DFT results

Compound, Symmetry, Method, Remark, Formation energy [eV/atom]
monoclinic intermetallic Pt₂Co₅Al₇, P2/m, TPSS, doubtful: it includes the strain energy of another functional's geometry, -0.7